Calculated properties

| crystal | symmetry | method | result |
|---|---|---|---|
| monoclinic LaSr2AgSe4 | P2/m | HSE06 hybrid DFT | v_t (polycrystal) 2.059 km s⁻¹; Debye temperature derived from elastic moduli 223.3 K |
| tetragonal ordered W2.5Mo0.5Si | P-4m2 | HSE06 hybrid DFT | calculated energy band gap 0.00 eV |
| tetragonal Pt2ScYMg | I-4m2 | SevenNet-0 (machine-learned potential) | lowest optical phonon frequency at Γ (imaginary shown as negative) 56.83 cm-1 |
| tetragonal CuAuHf | P4/nmm | PET-OMat-S (machine-learned potential) | bulk modulus K 140 GPa |